Simulation summary

Crystal & Case & Theory & Remark & Thermochemical threshold energy at 0 K [eV] \\
\hline
the gas-phase dissociative electron attachment e⁻ + IrCp(CO)(NCMe) → IrCp(CO)⁻ + MeCN & NCMe: acetonitrile & PBE0-D3(BJ)//ωB97X-D3(BJ) & not checked against measurements & 0.17 \\